Simulation summary

orthorhombic Pt6GeSi2 in Fmmm ((001)-plane biaxial strain: +1.6%) was studied in r2SCAN meta-GGA, where its calculated band-gap energy equals 0.00 eV. Within r2SCAN meta-GGA, monoclinic CaIn4As2 in C2/m is found to have a ΔH_f of -0.35 eV/atom. Within TM, hexagonal PdPtGe in P6_3mc ((0001)-plane biaxial strain: +1.2%) is found to have a calculated band-gap energy of 0.00 eV. In2SiO5 in Pnma (on the lattice of Y2SiO5) was studied in HSE06 hybrid DFT, where its calculated direct gap E_g,dir equals 3.227 eV. Within SevenNet-0 (machine-learned potential), Ca2ScAsO6 in Fm-3m is found to have a ΔH_f of -2.60 eV/atom. Within PBEsol+D3(BJ), orthorhombic Al2PAs in Pmn2_1 (-1.2% [010] uniaxial strain) is found to have a directionally averaged hole effective mass (harmonic mean) of 0.375 m0. Ni3Se4 in Fd-3m (+1.5% biaxial strain in the (001) plane) was studied in OFR2, where its N(E) within ~0.4 eV of E_F equals 0.650 states/eV per atom. trigonal MgHg5S2Te4 in P3m1 ((0001)-plane biaxial strain: +2.4%) was studied in TM, where its strain energy E_s equals 7.414 meV/atom and its half-trace of the in-plane stress tensor (compression negative) equals 1.575 GPa.